DFT results

When Zr3PtRhPdAlIn2 (space group Pm) is calculated with DFT-HSE06 (remark: doubtful: the cell and its end members may not have kept one structure), the mixing enthalpy with respect to Amm2 Zr<sub>3</sub>Rh<sub>2</sub>PdAlIn<sub>2</sub> and Amm2 Zr<sub>3</sub>Pt<sub>2</sub>PdAlIn<sub>2</sub> is -11.02 meV per atom.